Computed values

When Ba4PdO6 in R-3c is calculated with r²SCAN, the B<sub>0</sub> is 84 GPa.
We ran r²SCAN on ilmenite-type manganese metagermanate in No. 148 and found that its B<sub>0</sub> is 186 GPa.